crystal  system  theory  remark  result
gaseous RuOF2⁻  doublet, anion of: difluorooxoruthenium  ωB97X-D3(BJ)  -  Hirshfeld partial charge on ruthenium 0.27 e; Hirshfeld partial charge on oxygen -0.45 e; q_Hirshfeld per F atom -0.41 e; Hirshfeld spin density on Ru 0.74; Hirshfeld spin density on O 0.21; Hirshfeld N_α − N_β for each F atom 0.02
gaseous Ru(allyl)Cl(CO)3⁻  doublet, rearranged, anion of: (allyl)tricarbonylchlororuthenium  ωB97X-D3(BJ)  -  Hirshfeld partial charge on ruthenium 0.26 e; Hirshfeld partial charge on chlorine -0.43 e; Hirshfeld spin density on Ru 0.57; Hirshfeld spin density on Cl 0.06
gaseous RuBr2  name: ruthenium dibromide  ωB97X-D3(BJ)  -  Hirshfeld partial charge on ruthenium 0.49 e; q_Hirshfeld per Br atom -0.24 e; Hirshfeld spin density on Ru 3.44; Hirshfeld N_α − N_β for each Br atom 0.28
gaseous RuCl⁻  quintet, anion of: ruthenium monochloride  ωB97X-D3(BJ)  -  Hirshfeld partial charge on ruthenium -0.48 e; Hirshfeld partial charge on chlorine -0.52 e; Hirshfeld spin density on Ru 3.83; Hirshfeld spin density on Cl 0.17
gaseous Ru(O)H2  name: dihydridooxoruthenium  ωB97X-D3(BJ)  -  Hirshfeld partial charge on ruthenium 0.46 e; Hirshfeld partial charge on oxygen -0.30 e; q_Hirshfeld per H atom -0.08 e; Hirshfeld spin density on Ru 1.47; Hirshfeld spin density on O 0.53; Hirshfeld N_α − N_β for each H atom 0.00
gaseous RuO4⁻  doublet, anion of: ruthenium tetroxide  ωB97X-D3(BJ)  -  Hirshfeld partial charge on ruthenium 0.82 e; q_Hirshfeld per O atom -0.46 e; Hirshfeld spin density on Ru 0.53; Hirshfeld N_α − N_β for each O atom 0.12
gaseous RuHF⁻  quartet, anion of: fluorohydridoruthenium  ωB97X-D3(BJ)  -  Hirshfeld partial charge on ruthenium -0.25 e; Hirshfeld partial charge on hydrogen -0.27 e; Hirshfeld partial charge on fluorine -0.48 e; Hirshfeld spin density on Ru 2.87; Hirshfeld spin density on H 0.03; Hirshfeld spin density on F 0.10
gaseous Ru(chd)(CO)3⁻  doublet, rearranged, anion of: tricarbonyl(1,3-cyclohexadiene)ruthenium  ωB97X-D3(BJ)  -  Hirshfeld partial charge on ruthenium 0.22 e; Hirshfeld spin density on Ru 0.54
gaseous RuF⁻  quintet, anion of: ruthenium monofluoride  ωB97X-D3(BJ)  -  Hirshfeld partial charge on ruthenium -0.53 e; Hirshfeld partial charge on fluorine -0.47 e; Hirshfeld spin density on Ru 3.83; Hirshfeld spin density on F 0.17
gaseous RuCpCl⁺  doublet, cation of: chloro(cyclopentadienyl)ruthenium  ωB97X-D3(BJ)  -  Hirshfeld partial charge on ruthenium 0.59 e; Hirshfeld charge on the Cp ligand 0.47 e; Hirshfeld partial charge on chlorine -0.07 e; Hirshfeld spin density on Ru 0.83; Hirshfeld spin population on the Cp ligand 0.04; Hirshfeld spin density on Cl 0.13
gaseous Ru(dmpd)  name: (2,4-dimethylpentadienyl)ruthenium  ωB97X-D3(BJ)  -  Hirshfeld partial charge on ruthenium 0.29 e; Hirshfeld charge on the 2,4-dimethylpentadienyl ligand -0.29 e; Hirshfeld spin density on Ru 0.87; Hirshfeld spin population on the 2,4-dimethylpentadienyl ligand 0.13
gaseous Ru(CO)3(N2)⁺  doublet, cation of: tricarbonyl(dinitrogen)ruthenium  ωB97X-D3(BJ)  -  Hirshfeld partial charge on ruthenium 0.43 e; least positive Hirshfeld partial charge among the CO ligands 0.11 e; highest sum of the C and O Hirshfeld charges within one carbonyl ligand 0.14 e; Hirshfeld charge on the dinitrogen ligand 0.17 e; Hirshfeld spin density on Ru 0.97; Hirshfeld spin population on each CO ligand 0.01
gaseous Ru(MeCp)(NH2)  name: amido(methylcyclopentadienyl)ruthenium  ωB97X-D3(BJ)  -  Hirshfeld partial charge on ruthenium 0.33 e; Hirshfeld charge of the methylcyclopentadienyl group -0.12 e; total Hirshfeld charge of the coordinated NH2 group -0.21 e
gaseous Ru(EtCp)⁻  triplet, anion of: (ethylcyclopentadienyl)ruthenium  ωB97X-D3(BJ)  a ground state's spin is unsure  Hirshfeld partial charge on ruthenium -0.36 e; Hirshfeld charge of the ethylcyclopentadienyl group -0.64 e; Hirshfeld spin density on Ru 1.75; Hirshfeld spin population on the ethylcyclopentadienyl ligand 0.25
gaseous RuCl3Br  name: bromotrichlororuthenium  ωB97X-D3(BJ)  a ground state's spin is unsure  Hirshfeld partial charge on ruthenium 0.48 e; q_Hirshfeld per Cl atom -0.13 e; Hirshfeld partial charge on bromine -0.09 e
gaseous RuH2Cl2⁻  doublet, anion of: dichlorodihydridoruthenium  ωB97X-D3(BJ)  -  Hirshfeld partial charge on ruthenium 0.12 e; q_Hirshfeld per H atom -0.10 e; q_Hirshfeld per Cl atom -0.46 e; Hirshfeld spin density on Ru 0.90; Hirshfeld N_α − N_β for each H atom -0.01; Hirshfeld N_α − N_β for each Cl atom 0.06